r2SCAN meta-GGA run on Ba₃Lu₄O₉ in R3 finished: electron density of states mass = 0.56 m_e, effective density of conduction states at 300 K = 1.1e+19 per cm³, distance to the next conduction band = 0.64 eV, hole mass = 3.0 m_e, hole density of states mass = 3.9 m_e, effective density of valence states at 300 K = 1.9e+20 per cm³
r²SCAN+rVV10 run on Tl₅TaS₄Cl₂ in Amm2 finished: electron density of states mass = 1.2 m_e, effective density of conduction states at 300 K = 3.5e+19 per cm³, distance to the next conduction band = 0.24 eV, hole mass = 0.59 m_e, hole density of states mass = 0.56 m_e, effective density of valence states at 300 K = 1.1e+19 per cm³
r²SCAN+rVV10 run on CsAuPo in Pmma finished: electron density of states mass = 0.62 m_e, effective density of conduction states at 300 K = 1.2e+19 per cm³, distance to the next conduction band = 0.48 eV, hole mass = 0.54 m_e, hole density of states mass = 0.75 m_e, effective density of valence states at 300 K = 1.6e+19 per cm³
r2SCAN meta-GGA run on Sr₂AcBiO₆ in P2₁/c finished: electron density of states mass = 0.64 m_e, effective density of conduction states at 300 K = 1.3e+19 per cm³, distance to the next conduction band = 0.13 eV, hole mass = 1.9 m_e, hole density of states mass = 2.3 m_e, effective density of valence states at 300 K = 8.9e+19 per cm³
r²SCAN+rVV10 run on Ba₈Sb₄OF₂ in I4/mmm finished: electron density of states mass = 0.92 m_e, effective density of conduction states at 300 K = 2.2e+19 per cm³, distance to the next conduction band = 0.26 eV, hole mass = 0.43 m_e, hole density of states mass = 1.0 m_e, effective density of valence states at 300 K = 2.5e+19 per cm³
r2SCAN meta-GGA run on Ag₆ZnF₈ in R3̄ finished: electron density of states mass = 0.49 m_e, effective density of conduction states at 300 K = 8.6e+18 per cm³, distance to the next conduction band = 4.47 eV, hole mass = 11 m_e, hole density of states mass = 21 m_e, effective density of valence states at 300 K = 2.3e+21 per cm³
r²SCAN+rVV10 run on C12H19NNiSi in P-1 finished: electron density of states mass = 8.6 m_e, effective density of conduction states at 300 K = 6.3e+20 per cm³, distance to the next conduction band = 0.21 eV, hole mass = 7.8 m_e, hole density of states mass = 6.7 m_e, effective density of valence states at 300 K = 4.3e+20 per cm³
r2SCAN meta-GGA run on Cm₂SeF₄ in R3̄m finished: electron density of states mass = 27 m_e, effective density of conduction states at 300 K = 3.6e+21 per cm³, distance to the next conduction band of its spin = 0.00 eV, hole mass = 1.3 m_e, hole density of states mass = 4.0 m_e, effective density of valence states at 300 K = 2e+20 per cm³